When the NbMnGe–4H-SiC(0001) interface is calculated with r²SCAN with HSE06 band edges (remark: this method failed its lab check), the Schottky barrier height for electrons is 1.48 eV and the Schottky barrier height for holes is 1.65 eV.
We ran HSE06 with spin–orbit coupling on In0.875Ga0.125As0.3125P0.6875/InP, coherently strained to (001)-oriented InP and found that its conduction band lineup (InP measured from In0.875Ga0.125As0.3125P0.6875) is 0.141 eV, its valence band lineup (In0.875Ga0.125As0.3125P0.6875 measured from InP) is 0.179 eV, its theoretical band gap of In0.875Ga0.125As0.3125P0.6875 is 1.064 eV and its theoretical band gap of InP is 1.384 eV.
We ran r²SCAN+rVV10 with HSE06 band edges on the cubic Laves phase YRh2(110)/orthorhombic LaGaO3(001) contact (remark: this method failed a lab check: a barrier's change between two metals on one substrate) and found that its Schottky barrier height for electrons is 1.93 eV and its Schottky barrier height for holes is 3.58 eV.
When Pbam Ca2SnO4(111) on I-42d CuInS2(101) is calculated with r²SCAN+rVV10, the ideal work of separation is 1.17 J m⁻², the closest atomic contact across the interface is 2.16 angstrom and the interface dipole is -2.25 eV.
When an α-SrBr2(001)/tetragonal LaOCl(001) stack is calculated with r²SCAN+rVV10, the ideal work of separation is 0.40 J m⁻², the closest atomic contact across the interface is 2.77 angstrom and the interface dipole is 0.08 eV.
We ran r²SCAN+rVV10 on TaSe2/ML WSSe (S side down) and found that its work of adhesion W_adh for rigid separation is 0.297 J m⁻², its equilibrium interlayer distance d_eq is 3.361 angstrom, its contact work function is 5.588 eV and its vacuum level shift on adding the 2D layer is -0.878 eV.
We ran r²SCAN on an InGaAs2 channel with a Ta2O5 dielectric (remark: a learned potential made the glass; this method failed its lab check) and found that its density of the dielectric is 6.855 g/cm^3 and its electronic contribution to the insulator's dielectric constant is 3.909.
When the NiZn–AlN(000-1) interface is calculated with r²SCAN with HSE06 band edges (remark: this method failed its lab check), the Schottky barrier height for electrons is 3.51 eV and the Schottky barrier height for holes is 2.10 eV.
When the VSi2–AlP(110) interface is calculated with r²SCAN, the interface energy E_int is 1.78 J m⁻².
We ran r²SCAN+rVV10 on a hexagonal V2AlC(0001)/tetragonal InGaAs2(100) [zincblende (110)] stack (remark: this method failed a lab check: work of separation) and found that its ideal work of separation is 3.21 J m⁻².
We ran r²SCAN+rVV10 on a CsCl-type PrMg(110)/zircon-type HfSiO4(101) stack and found that its closest atomic contact across the interface is 1.93 angstrom and its interface dipole is 1.01 eV.
We ran r²SCAN on the Ni2Si–H-terminated diamond(111) interface and found that its interface energy E_int is 0.99 J m⁻².
When C49-TiSi2 on Si(110), with segregated Se is calculated with r²SCAN, the interface energy E_int is 1.18 J m⁻².
We ran r²SCAN+rVV10 on V(100)/ML h-BN and found that its work of adhesion W_adh for rigid separation is 1.559 J m⁻², its equilibrium interlayer distance d_eq is 2.194 angstrom, its contact work function is 3.815 eV and its vacuum level shift on adding the 2D layer is -0.371 eV.
We ran r²SCAN+rVV10 with HSE06 band edges on Tl(10-10)/ML WSe2 (remark: this method failed a lab check: a barrier's change between two contacts, against spectra) and found that its Schottky barrier height for electrons is 0.48 eV and its Schottky barrier height for holes is 1.269 eV.
We ran r²SCAN+rVV10 with HSE06 band edges on cubic GaP(110) on a zinc-blende BN(110) substrate and found that its valence band lineup (GaP measured from BN) is 1.62 eV and its conduction band lineup (GaP measured from BN) is -1.96 eV.
When I4/mmm In(110) on Pnma CaH2(100) is calculated with r²SCAN+rVV10 with HSE06 band edges (remark: this method failed a lab check: a barrier's change between two metals on one substrate), the Schottky barrier height for electrons is 1.76 eV and the Schottky barrier height for holes is 2.37 eV.
We ran r²SCAN with HSE06 band edges on crystalline ScZrN2 on amorphous Al2O3 with 2 O/nm² between them (remark: a learned potential made the glass; doubtful) and found that its Schottky barrier height for holes is 3.934 eV.
When a rhombohedral Sb(0001)/chalcopyrite CuBS2(103) stack is calculated with r²SCAN+rVV10, the closest atomic contact across the interface is 2.58 angstrom and the interface dipole is -0.43 eV.
When TiNi3 on AlGaN2(000-1) is calculated with r²SCAN with HSE06 band edges (remark: this method failed its lab check), the Schottky barrier height for electrons is 2.52 eV and the Schottky barrier height for holes is 1.66 eV.
When Ru(10-11)/ML GaSe is calculated with r²SCAN+rVV10, the work of adhesion W_adh for rigid separation is 1.311 J m⁻², the equilibrium interlayer distance d_eq is 2.124 angstrom, the contact work function is 4.991 eV and the vacuum level shift on adding the 2D layer is -0.677 eV.
When F-43m ZnS(110) on P21/c Ba2TiO4(10-1) is calculated with r²SCAN+rVV10 with HSE06 band edges, the valence band lineup (ZnS measured from Ba2TiO4) is 0.84 eV and the conduction band lineup (ZnS measured from Ba2TiO4) is -1.52 eV.
When substitutional Bi on Ge or Si sites at the Si/Si0.75Ge0.25(001) heterointerface (1.66·10¹⁴ at./cm²) is calculated with r²SCAN (remark: the alloy is an ordered stand-in), the E(Si site, bulk Si0.75Ge0.25) − E(main interface site) is 0.06 eV, the E(Ge site, bulk Si0.75Ge0.25) − E(main interface site) is 0.01 eV, the ΔE (replacing Si in Si0.75Ge0.25 atomic layer 6, with respect to the main interface site) is 0.05 eV, the energy relative to the main interface site (Ge site, third atomic layer of Si0.75Ge0.25) is 0.00 eV, the energy at the Ge site in the second atomic layer of Si0.75Ge0.25 relative to the main interface site is 0.00 eV and the energy on the Si site in the first atomic layer of Si0.75Ge0.25 relative to the main interface site is 0.04 eV.
We ran r²SCAN+rVV10 with HSE06 band edges on orthorhombic Sr3Sn2O7(001) on a monoclinic ScAl3N4(010) [wurtzite (11-20)] substrate and found that its valence band lineup (Sr3Sn2O7 measured from ScAl3N4) is -1.55 eV and its conduction band lineup (Sr3Sn2O7 measured from ScAl3N4) is -2.46 eV.